Simulation summary

Formula & Symmetry & Case & Theory & E(ε) − E(0) [meV/atom] & Average in-plane stress (σ$_{xx}$ + σ$_{yy}$)/2 (tensile > 0) [GPa] \\
\hline
ordered In$_{0.5}$Ga$_{0.25}$Al$_{0.25}$As & Pm, #6 & +3% (100) biaxial strain & GGA-PBE & 16.67 & 3.292 \\